Simulation summary

At the DFT (PBEsol) level, Co substituting for Ni in Ti3NiS6 (P-31c) (1 in 4) shows a ΔE_sub of -0.08 eV.
According to r2SCAN+D3(BJ)-ATM, a Cd-on-As substitution (site 2 of 2) in orpiment (arsenic trisulfide) (1 in 16) (remark: doubtful: it includes the strain energy of another functional's geometry) has a ΔE_sub of 0.59 eV.
At the r2SCAN+SOC level, a Zr-on-Nb substitution in Ti3Ta4NbC4 (P3m1, trigonal) (1 in 4) (remark: doubtful: it includes the strain energy of another functional's geometry) shows a ΔE_sub of 0.20 eV.
At the r2SCAN+rVV10 level, a Cr-on-Si substitution in gupeiite (triiron silicide) (1 in 8) (remark: doubtful: it includes the strain energy of another functional's geometry) shows a ΔE_sub of 1.40 eV.
According to OFR2, Nb substituting for Mo (site 4 of 4) in Mo4Ge3Si5 (P4mm) (1 in 16) (remark: doubtful: it includes the strain energy of another functional's geometry) has a ΔE_sub of -0.10 eV.
According to optB88-vdW, a Pb-on-Sn substitution (site 3 of 3) in PdSn4 (C2/m, monoclinic) (1 in 24) (remark: doubtful: it includes the strain energy of another functional's geometry) has a ΔE_sub of 0.09 eV.
At the DFT (PBEsol) level, a Pb-on-In substitution in silver indium telluride (Pna21, orthorhombic) (1 in 8) shows a ΔE_sub of 0.94 eV.
According to r2SCAN meta-GGA, a Sn-on-Nb substitution in A15 niobium-germanium (1 in 24) has a ΔE_sub of 0.38 eV.
At the AM05 level, Au substituting for Zn in Y4Ag3Zn (P4/mmm) (1 in 4) (remark: doubtful: it includes the strain energy of another functional's geometry) shows a ΔE_sub of -0.94 eV.
At the HSE06 hybrid DFT level, a substitutional Ru dopant in niobium (1 in 32) (remark: doubtful: it includes the strain energy of another functional's geometry) shows a ΔE_sub of -1.36 eV.
At the r2SCAN meta-GGA level, a Mo-on-Cr substitution in Cr2Pd9Zn (P4/mmm, tetragonal) (1 in 8) (remark: not the ground state; doubtful: it includes the strain energy of another functional's geometry) shows a ΔE_sub of -0.30 eV.
At the DFT (PBEsol) level, a Sb-on-Si substitution (site 3 of 5) in Sn6GeSi5 (Pm, monoclinic) (1 in 10) shows a ΔE_sub of 0.26 eV.
According to r2SCAN meta-GGA, a B-on-C substitution in Ti4ZnGeC2 (P-6m2, hexagonal) (1 in 8) has a ΔE_sub of 1.43 eV.
At the DFT-LDA level, a P-on-N substitution in a sheet of HfNAt (1 in 8) (remark: doubtful: it includes the strain energy of another functional's geometry) shows a ΔE_sub of 3.72 eV.
At the HSE06 hybrid DFT level, a Fe-on-Al substitution in Nb2WAlC2 (P63mc, hexagonal) (1 in 8) (remark: doubtful) shows a ΔE_sub of 0.56 eV.
According to DFT-LDA, a vanadium-on-Zr substitution in ZrRh3Zn2 (P-3m1, trigonal) (1 in 6) (remark: doubtful: it includes the strain energy of another functional's geometry) has a ΔE_sub of 1.23 eV.
According to DFT (PBEsol), Ca substituting for Ru in RuB2 (Pmmn) (1 in 8) has a ΔE_sub of 4.41 eV.
According to HSE06 hybrid DFT, Cu substituting for Au in AuGeAs2 (I-42d) (1 in 8) has a ΔE_sub of -0.16 eV.
According to r2SCAN+SOC, a P-on-S substitution in a sheet of niobium disulfide (1 in 24) (remark: doubtful: it includes the strain energy of another functional's geometry) has a ΔE_sub of 1.26 eV.
According to vdW-DF2, a Sn-on-Bi substitution in bismuth oxytelluride (I4/mmm, tetragonal) (1 in 10) (remark: doubtful: it includes the strain energy of another functional's geometry) has a ΔE_sub of -0.28 eV.
According to HSE06 hybrid DFT, a Zn-on-W substitution in barium tungstate (C2/c, monoclinic) (1 in 4) (remark: doubtful) has a ΔE_sub of 11.55 eV.
At the MACE-MPA-0 (machine-learned potential) level, Pd substituting for Si in FeSi-type RuSi (P213) (1 in 16) shows a ΔE_sub of 2.54 eV.
At the DFT (PBEsol) level, Cl substituting for Se (site 1 of 2) in Zr6C2NSe3 (C2/m) (1 in 9) shows a ΔE_sub of 0.33 eV.
At the r2SCAN+rVV10 level, a Pb-on-vanadium substitution (site 1 of 2) in V2CrGaO6 (R3, rhombohedral) (1 in 8) shows a ΔE_sub of 5.19 eV.
At the r2SCAN meta-GGA level, a Ba-on-Sr substitution in SrNbNO2 (P4mm, tetragonal) (1 in 8) shows a ΔE_sub of 0.09 eV.
At the MACE-MPA-0 (machine-learned potential) level, an As-on-Au substitution in NiAuTe4 (P2/m, monoclinic) (1 in 4) shows a ΔE_sub of 0.58 eV.
According to r2SCAN+SOC, a Ta-on-Nb substitution in HfNb2Mo3 (P4/mmm, tetragonal) (1 in 8) (remark: doubtful: it includes the strain energy of another functional's geometry) has a ΔE_sub of -0.11 eV.
According to HSE06 hybrid DFT, a Pb-on-Al substitution in PtAuAl4 (P4/mmm, tetragonal) (1 in 16) (remark: doubtful: it includes the strain energy of another functional's geometry) has a ΔE_sub of 1.64 eV.
At the r2SCAN+D3(BJ) level, B substituting for C (site 3 of 3) in Hf4NbC5 (R-3m) (1 in 20) (remark: doubtful: it includes the strain energy of another functional's geometry) shows a ΔE_sub of 0.58 eV.
At the DFT (PBEsol) level, Sb substituting for Sn (site 1 of 3) in Sn3Ge6Si (Cm) (1 in 9) shows a ΔE_sub of 0.62 eV.
At the MACE-MPA-0 (machine-learned potential) level, Fe substituting for Ni in Zr3CoNiSi3 (Amm2) (1 in 6) shows a ΔE_sub of 0.42 eV.
At the HSE06 hybrid DFT level, Ge substituting for Zn (site 2 of 3) in Zn3Mo2O9 (P21/m) (1 in 6) shows a ΔE_sub of 2.05 eV.